First-principles data

CaIn2S4 in Fd-3m was studied in r2SCAN+D3(BJ)-ATM (remark: doubtful: it includes the strain energy of another functional's geometry), where its formation enthalpy equals -1.26 eV per atom.

rhombohedral SrCu₄Sb₂ in #166 was studied in r2SCAN, where its formation enthalpy equals -0.30 eV per atom.